Simulation summary

formula & symmetry & case & theory & average DOS within approximately ±0.2 eV of the Fermi level [states/eV per atom] \\
\hline
NbPd2Pt4 & C2/m & (110) face, 10.7 Å thick & HSE12 & 0.361 \\